Simulation summary

We ran r2SCAN meta-GGA on AgWAsO6 (P-31c, trigonal) and found that its conduction-band density-of-states effective mass is 0.91 m_0, its effective DOS Nc (T = 300 K) is 2.2e+19 cm⁻³, its energy separation to the next conduction band is 0.00 eV, its mh* is 1.8 m_0, its hole density-of-states effective mass is 3.8 m_0 and its VB effective density of states at 300 K is 1.8e+20 cm⁻³.

We ran r2SCAN meta-GGA on Sr3Ga4O9 (P-1, triclinic) and found that its conduction-band density-of-states effective mass is 0.38 m_0, its effective DOS Nc (T = 300 K) is 6e+18 cm⁻³, its energy separation to the next conduction band is 1.91 eV, its mh* is 15 m_0, its hole density-of-states effective mass is 13 m_0 and its VB effective density of states at 300 K is 1.2e+21 cm⁻³.

When lanthanum silver oxysulfide (Pcca, orthorhombic) is calculated with r2SCAN meta-GGA, the conduction-band density-of-states effective mass is 3.6 m_0, the effective DOS Nc (T = 300 K) is 1.7e+20 cm⁻³, the energy separation to the next conduction band is 0.01 eV, the mh* is 1.0 m_0, the hole density-of-states effective mass is 1.1 m_0 and the VB effective density of states at 300 K is 2.7e+19 cm⁻³.

We ran r2SCAN+U on NbVO4 (C2/m, monoclinic) and found that its conduction-band density-of-states effective mass is 6.9 m_0, its effective DOS Nc (T = 300 K) is 4.5e+20 cm⁻³, its spacing of the two lowest conduction bands in the spin channel of the CBM is 0.02 eV, its mh* is 11 m_0, its hole density-of-states effective mass is 10 m_0 and its VB effective density of states at 300 K is 8e+20 cm⁻³.

When CuIn5S8 (F-43m) is calculated with r2SCAN meta-GGA, the conduction-band density-of-states effective mass is 0.13 m_0, the effective DOS Nc (T = 300 K) is 1.2e+18 cm⁻³, the energy separation to the next conduction band is 0.85 eV, the mh* is 1.9 m_0, the hole density-of-states effective mass is 11 m_0 and the VB effective density of states at 300 K is 8.9e+20 cm⁻³.

When Ba4ZrTi3O12 (R-3m) is calculated with r2SCAN meta-GGA, the conduction-band density-of-states effective mass is 0.83 m_0, the effective DOS Nc (T = 300 K) is 1.9e+19 cm⁻³, the energy separation to the next conduction band is 0.28 eV, the mh* is 3.4 m_0, the hole density-of-states effective mass is 3.3 m_0 and the VB effective density of states at 300 K is 1.5e+20 cm⁻³.

When Rb2PuI6 (P-1) is calculated with r2SCAN+rVV10, the conduction-band density-of-states effective mass is 7.1 m_0, the effective DOS Nc (T = 300 K) is 4.7e+20 cm⁻³, the spacing of the two lowest conduction bands in the spin channel of the CBM is 0.12 eV, the mh* is 1.9 m_0, the hole density-of-states effective mass is 5.5 m_0 and the VB effective density of states at 300 K is 3.2e+20 cm⁻³.

When Na3SeF (Pm-3m, cubic) is calculated with r2SCAN meta-GGA, the conduction-band density-of-states effective mass is 0.29 m_0, the effective DOS Nc (T = 300 K) is 3.9e+18 cm⁻³, the energy separation to the next conduction band is 2.70 eV, the mh* is 1.2 m_0, the hole density-of-states effective mass is 5.3 m_0 and the VB effective density of states at 300 K is 3.1e+20 cm⁻³.

We ran r2SCAN meta-GGA on Sr6TiRu2O12 (C2/m, monoclinic) and found that its conduction-band density-of-states effective mass is 4.1 m_0, its effective DOS Nc (T = 300 K) is 2.1e+20 cm⁻³, its spacing of the two lowest conduction bands in the spin channel of the CBM is 0.23 eV, its mh* is 7.3 m_0, its hole density-of-states effective mass is 6.7 m_0 and its VB effective density of states at 300 K is 4.3e+20 cm⁻³.

We ran r2SCAN+rVV10 on KBaPSe4 (Pnma, orthorhombic) and found that its conduction-band density-of-states effective mass is 0.71 m_0, its effective DOS Nc (T = 300 K) is 1.5e+19 cm⁻³, its energy separation to the next conduction band is 0.12 eV, its mh* is 0.93 m_0, its hole density-of-states effective mass is 2.1 m_0 and its VB effective density of states at 300 K is 7.5e+19 cm⁻³.

We ran r2SCAN+rVV10 on C13H17N7O (P-1) and found that its conduction-band density-of-states effective mass is 7.8 m_0, its effective DOS Nc (T = 300 K) is 5.5e+20 cm⁻³, its energy separation to the next conduction band is 0.11 eV, its mh* is 22 m_0, its hole density-of-states effective mass is 14 m_0 and its VB effective density of states at 300 K is 1.2e+21 cm⁻³.

When cyclotriborazane (B3N3H12) is calculated with r2SCAN+rVV10, the conduction-band density-of-states effective mass is 2.4 m_0, the effective DOS Nc (T = 300 K) is 9.3e+19 cm⁻³, the energy separation to the next conduction band is 0.12 eV, the mh* is 2.7 m_0, the hole density-of-states effective mass is 2.7 m_0 and the VB effective density of states at 300 K is 1.1e+20 cm⁻³.

We ran r2SCAN+rVV10 on mixed-valence perovskite CsAuBr3 and found that its conduction-band density-of-states effective mass is 1.4 m_0, its effective DOS Nc (T = 300 K) is 4.1e+19 cm⁻³, its energy separation to the next conduction band is 2.53 eV, its mh* is 0.17 m_0, its hole density-of-states effective mass is 0.71 m_0 and its VB effective density of states at 300 K is 1.5e+19 cm⁻³.

When Ba5Co5O13F (Cc, monoclinic) is calculated with r2SCAN+U, the conduction-band density-of-states effective mass is 3.8 m_0, the effective DOS Nc (T = 300 K) is 1.9e+20 cm⁻³, the spacing of the two lowest conduction bands in the spin channel of the CBM is 0.20 eV, the mh* is 19 m_0, the hole density-of-states effective mass is 6.8 m_0 and the VB effective density of states at 300 K is 4.4e+20 cm⁻³.

We ran r2SCAN+rVV10 on CsSrSmCl6 (P-31c, trigonal) and found that its conduction-band density-of-states effective mass is 16 m_0, its effective DOS Nc (T = 300 K) is 1.6e+21 cm⁻³, its energy separation to the next conduction band is 0.00 eV, its mh* is 11 m_0, its hole density-of-states effective mass is 15 m_0 and its VB effective density of states at 300 K is 1.4e+21 cm⁻³.

We ran r2SCAN+U on AgMn6(P3O10)(P2O7)2 (P21/m, monoclinic) and found that its conduction-band density-of-states effective mass is 0.91 m_0, its effective DOS Nc (T = 300 K) is 2.2e+19 cm⁻³, its spacing of the two lowest conduction bands in the spin channel of the CBM is 0.02 eV, its spin splitting between the conduction band edges is 0.02 eV, its mh* is 3.6 m_0 and its hole density-of-states effective mass is 1.7 m_0.

We ran r2SCAN meta-GGA on Ag2AlBS4 (I-4, tetragonal) and found that its conduction-band density-of-states effective mass is 0.26 m_0, its effective DOS Nc (T = 300 K) is 3.3e+18 cm⁻³, its energy separation to the next conduction band is 0.12 eV, its mh* is 1.1 m_0, its hole density-of-states effective mass is 2.8 m_0 and its VB effective density of states at 300 K is 1.2e+20 cm⁻³.

We ran r2SCAN meta-GGA on zinc metasilicate (Ibam, orthorhombic) and found that its conduction-band density-of-states effective mass is 0.45 m_0, its effective DOS Nc (T = 300 K) is 7.5e+18 cm⁻³, its energy separation to the next conduction band is 2.68 eV, its mh* is 9.8 m_0, its hole density-of-states effective mass is 14 m_0 and its VB effective density of states at 300 K is 1.3e+21 cm⁻³.

We ran r2SCAN+rVV10 on Ba2CaTe3 (Fddd, orthorhombic) and found that its conduction-band density-of-states effective mass is 0.94 m_0, its effective DOS Nc (T = 300 K) is 2.3e+19 cm⁻³, its energy separation to the next conduction band is 0.00 eV, its mh* is 0.66 m_0, its hole density-of-states effective mass is 1.0 m_0 and its VB effective density of states at 300 K is 2.6e+19 cm⁻³.

We ran r2SCAN meta-GGA on Ca7IrN6 (Ibam) and found that its conduction-band density-of-states effective mass is 8.3 m_0, its effective DOS Nc (T = 300 K) is 6e+20 cm⁻³, its spacing of the two lowest conduction bands in the spin channel of the CBM is 0.00 eV, its mh* is 3.4 m_0, its hole density-of-states effective mass is 6.3 m_0 and its VB effective density of states at 300 K is 4e+20 cm⁻³.

We ran r2SCAN+rVV10 on C16H17ClO (P-1, triclinic) and found that its conduction-band density-of-states effective mass is 5.4 m_0, its effective DOS Nc (T = 300 K) is 3.1e+20 cm⁻³, its energy separation to the next conduction band is 0.03 eV, its mh* is 6.0 m_0, its hole density-of-states effective mass is 6.0 m_0 and its VB effective density of states at 300 K is 3.7e+20 cm⁻³.

We ran r2SCAN+rVV10 on Cs3Ag3Bi2 (R-3m, rhombohedral) and found that its conduction-band density-of-states effective mass is 0.39 m_0, its effective DOS Nc (T = 300 K) is 6.1e+18 cm⁻³, its energy separation to the next conduction band is 0.41 eV, its mh* is 0.77 m_0, its hole density-of-states effective mass is 3.1 m_0 and its VB effective density of states at 300 K is 1.4e+20 cm⁻³.

When C7H11NO4S (P-1, triclinic) is calculated with r2SCAN+rVV10, the conduction-band density-of-states effective mass is 7.6 m_0, the effective DOS Nc (T = 300 K) is 5.3e+20 cm⁻³, the energy separation to the next conduction band is 0.01 eV, the mh* is 5.6 m_0, the hole density-of-states effective mass is 8.2 m_0 and the VB effective density of states at 300 K is 5.9e+20 cm⁻³.

We ran r2SCAN meta-GGA on K2TlCd2F7 (I4/mmm, tetragonal) and found that its conduction-band density-of-states effective mass is 0.67 m_0, its effective DOS Nc (T = 300 K) is 1.4e+19 cm⁻³, its energy separation to the next conduction band is 0.75 eV, its mh* is 2.2 m_0, its hole density-of-states effective mass is 10 m_0 and its VB effective density of states at 300 K is 7.9e+20 cm⁻³.

We ran r2SCAN+rVV10 on C10H10N2O6 (P21/c, monoclinic) and found that its conduction-band density-of-states effective mass is 8.9 m_0, its effective DOS Nc (T = 300 K) is 6.7e+20 cm⁻³, its energy separation to the next conduction band is 0.00 eV, its mh* is 3.7 m_0, its hole density-of-states effective mass is 4.0 m_0 and its VB effective density of states at 300 K is 2e+20 cm⁻³.

We ran r2SCAN+U on Sr2Ti6O13 (C2/m, monoclinic) and found that its conduction-band density-of-states effective mass is 8.6 m_0, its effective DOS Nc (T = 300 K) is 6.3e+20 cm⁻³, its spacing of the two lowest conduction bands in the spin channel of the CBM is 0.00 eV, its mh* is 11 m_0, its hole density-of-states effective mass is 11 m_0 and its VB effective density of states at 300 K is 9.6e+20 cm⁻³.

We ran r2SCAN meta-GGA on Sr2BiRuO6 (P21/c, monoclinic) and found that its conduction-band density-of-states effective mass is 0.80 m_0, its effective DOS Nc (T = 300 K) is 1.8e+19 cm⁻³, its spacing of the two lowest conduction bands in the spin channel of the CBM is 0.18 eV, its mh* is 0.59 m_0, its hole density-of-states effective mass is 0.71 m_0 and its VB effective density of states at 300 K is 1.5e+19 cm⁻³.

When SnO (P212121) is calculated with r2SCAN meta-GGA, the conduction-band density-of-states effective mass is 0.50 m_0, the effective DOS Nc (T = 300 K) is 8.9e+18 cm⁻³, the energy separation to the next conduction band is 0.42 eV, the mh* is 0.52 m_0, the hole density-of-states effective mass is 0.58 m_0 and the VB effective density of states at 300 K is 1.1e+19 cm⁻³.

We ran r2SCAN+U on Mn6O5F7 (P1) and found that its conduction-band density-of-states effective mass is 5.2 m_0, its effective DOS Nc (T = 300 K) is 3e+20 cm⁻³, its spacing of the two lowest conduction bands in the spin channel of the CBM is 0.33 eV, its mh* is 3.6 m_0, its hole density-of-states effective mass is 3.9 m_0 and its VB effective density of states at 300 K is 1.9e+20 cm⁻³.

We ran r2SCAN+rVV10 on NaLi2NpBr8 (P-1, triclinic) and found that its conduction-band density-of-states effective mass is 13 m_0, its effective DOS Nc (T = 300 K) is 1.2e+21 cm⁻³, its spacing of the two lowest conduction bands in the spin channel of the CBM is 0.01 eV, its mh* is 6.1 m_0, its hole density-of-states effective mass is 6.5 m_0 and its VB effective density of states at 300 K is 4.1e+20 cm⁻³.

We ran r2SCAN meta-GGA on chiolite (Na5Al3F14) and found that its conduction-band density-of-states effective mass is 0.57 m_0, its effective DOS Nc (T = 300 K) is 1.1e+19 cm⁻³, its energy separation to the next conduction band is 1.49 eV, its mh* is 11 m_0, its hole density-of-states effective mass is 17 m_0 and its VB effective density of states at 300 K is 1.7e+21 cm⁻³.

We ran r2SCAN+rVV10 on Mg2GeBr6 (P-31m, trigonal) and found that its conduction-band density-of-states effective mass is 1.2 m_0, its effective DOS Nc (T = 300 K) is 3.1e+19 cm⁻³, its energy separation to the next conduction band is 0.36 eV, its mh* is 1.6 m_0, its hole density-of-states effective mass is 2.0 m_0 and its VB effective density of states at 300 K is 7.1e+19 cm⁻³.